compound; system; theory; remark; result
(101) surface of α-cristobalite SiO₂ with a single-silanol density of 4.9 nm⁻²; etch step (*NH)Si(CH3)3 + H2O(g) → *NH2 + Si(CH3)3(OH)(g) (H2O breaking the last Si-N back bond), 1.63 nm² surface cell; r2SCAN+rVV10; -; "change in zero-point energy from the adsorbed reactant to the transition state 0.06 eV; zero-point energy correction to the TS energy with respect to the isolated reactants 0.16 eV; vibrational zero-point correction to ΔE_ads of the unreacted molecule 0.1 eV; ΔE_ZPE (separated reactants → separated products) 0.01 eV"
clean a-Al₂O₃; ligand transfer O* + COF2 → O-COF* + F*, which hands F to a top Al atom (originally bonded to 3 O), 1.11 nm² surface cell; r2SCAN+rVV10; "one patch of a glass that a learned potential made; the saddle covers only a later part of the step"; "ZPVE correction to the activation barrier from the adsorbed state -0.02 eV; ZPE correction to the transition-state energy (vs. separated reactants) 0.04 eV"
a-Si₃N₄ surface at coverages of 4.3 nm⁻² for NH₂ and 4.3 nm⁻² for NH; "etch step (*N)2SiF2 + HF(g) + HF(g) → (*N)SiF3 + *NH + HF(g) (HF breaking the Si-N back bond, with a second HF as the proton's relay; once the site has reacted with 1 HF), 1.16 nm² slab cell, reaction at the Si with starting bonds of 1.59 and 1.61 Å to F and 1.73 and 1.75 Å to N, of which the 1.73 Å one is cleaved"; r2SCAN+rVV10; "a proton is already shared or passed in the adsorbed state; one patch of a glass that a learned potential made; one site of one small amorphous model; the surface is metastable, as it has a lower form"; "change in zero-point energy from the adsorbed reactant to the transition state 0.02 eV; vibrational zero-point term in the energy of co-adsorption of both unreacted molecules 0.13 eV"
F-terminated Si(100)-(2×1), one F per dimer atom; etch step Br(g) → Br (on its neighbour Si), with the surface's Si-Si parted (the first reaction of Br• near the Si-Si dimer bond of (*Si)2(*SiF)SiF), 1.18 nm² surface cell; r2SCAN+rVV10; "its electronic state is in doubt; other bonds change too; the etchant has already bound at the start; the path was followed in a higher electronic state; the saddle may be that of another motion"; ZPE correction to the activation energy (from the start of the reaction path) -0.03 eV
hydroxylated monoclinic HfO2(-111), with 2.3 terminal OH and 2.3 bridging OH per nm²; "reaction O-H* + O-ZrCl3* → (O)2ZrCl2* + HCl (later ligand exchange; following O-H* + ZrCl4 → O-ZrCl3* + HCl; the grafted Zr is bonded to two O and one OH of the surface), 1.31 nm² cell"; r2SCAN+rVV10; -; "ΔZPE‡ -0.13 eV; zero-point contribution to the reaction energy, products at infinite separation -0.16 eV"
otherwise clean Si(001)-2×1 with a top layer of Ge; "reaction SbH* → Sb* + H* (decomposition of an adsorbed fragment; the group's H moves to a surface Ge atom that is two bonds from its site) bridging the two atoms of one dimer (Ge and Ge), 2.36 nm² supercell"; r2SCAN+rVV10; -; ΔZPE‡ -0.04 eV
otherwise clean InN(11-20); "reaction H2(g) + CH3* → H* + CH4(g) (exchange with a surface group; the molecule's H atom bonds to the surface group's C atom, and the rest of the molecule stays on the surface) at a surface In atom, a neighbouring N bears H, 1.40 nm² cell"; r2SCAN+rVV10; -; "difference in zero-point energy between the transition state and the adsorbed state -0.04 eV; ZPE correction to the transition state energy, referenced to the separated reactants 0.05 eV; zero-point vibrational contribution to ΔE_ads in the pre-reaction state 0.09 eV; ZPE(separated products) − ZPE(separated reactants) 0.14 eV"
AlN(10-10) clean surface; reaction Ti(NMe2)4 → Ti(NMe2)3* + NMe2* (dissociative adsorption), 0.93 nm² surface cell; r2SCAN+rVV10; crowded by its periodic images; "difference in zero-point energy between the transition state and the adsorbed state -0.02 eV; ZPE correction to the transition state energy, referenced to the separated reactants 0.00 eV"
amorphous HfF4; ligand transfer F* + Zn(CH3)2 → CH3* + ZnF(CH3), which hands CH3 to a top Hf atom (originally bonded to 6 F), 1.39 nm² cell; r2SCAN+rVV10; one site of one small amorphous model; "ZPE correction to the activation energy (from the start of the reaction path) -0.02 eV; ZPE correction to the transition-state energy (vs. separated reactants) 0.05 eV; change in zero-point energy on adsorption, before reaction 0.06 eV; ZPVE correction to ΔE_rxn (separated products relative to separated reactants) -0.02 eV"